{"compound": "Nb2RhS6", "system": "neutral vacant S site (Va(S)) (site 1 of 3) in a sheet, calculated in a cell of 45 atoms", "method": "r²SCAN+SOC", "vacuum work function [eV]": 5.87}